DFT results

1. orthorhombic La2PdCu3Sn4 (C222), Al on the Sn site (site 2 of 3), 1 in 12: DFT (PBEsol) electronic density of states near the Fermi level (within about 0.4 eV) 0.448 states/eV per atom
2. rock-salt scandium monosulfide, Sn on the Sc site, 1 in 16: HSE06 hybrid DFT electronic density of states near the Fermi level (within about 0.4 eV) 0.391 states/eV per atom
3. TiNb2Ru3 (P4/mmm): DFT-LDA electronic density of states near the Fermi level (within about 0.4 eV) 0.939 states/eV per atom
4. hexagonal Ti4InN2S (P-6m2), neutral vacancy on the Ti sublattice (site 2 of 2), 32-atom cell: r2SCAN+rVV10 electronic density of states near the Fermi level (within about 0.4 eV) 0.458 states/eV per atom